We ran r2SCAN on Ni₄PtGa₃ in Pmma and found that its interband imaginary permittivity ε″ at 3 eV is 9.1 and its interband imaginary permittivity ε″ at 5 eV is 9.3.